First-principles data

Crystal, Symmetry, Case, Functional, Remark, Result
TiIr2Al, Fm-3m, -, PET-OMAD-S (machine-learned potential), without LO-TO splitting, highest phonon wavenumber at q = 0 (without LO–TO splitting) 311 cm-1
KInO2, Pna21, -, r²SCAN, -, "calculated direct gap Eg,dir 2.348 eV"
NaAg3Br3I, Cm, -, HSE, doubtful: it includes the strain energy of another functional's geometry, "energy of mixing ΔE_mix (reference states: Ag₄Br₃I and Na₄Br₃I, both in space group I4̄2m) -1.637 meV/atom"
Cr₈N, Fm3̄m, -, optB86b-vdW, -, average DOS within approximately ±0.2 eV of the Fermi level 1.506 states/eV per atom
Pb₉Te₂Se, C2/m, -, r²SCAN, -, calculated VBM–CBM gap 0.00 eV
MnMgC₂O₆, R3̄, -1.5% biaxial strain in the (10-10) plane, HSE, -, atomic volume 9.7 Å3/atom
YRu2Ga2B, P4/mmm, -, GGA-PBEsol, -, average DOS within approximately ±0.2 eV of the Fermi level 0.334 states/eV per atom; G_VRH 98.24 GPa; VRH Young's modulus 245.9 GPa; C11 385.5 GPa; C12 84.07 GPa; C13 68.59 GPa
NiV₂Si₂, Immm, on the lattice of Nb2NiSi2, AM05, -, calculated VBM–CBM gap 0.00 eV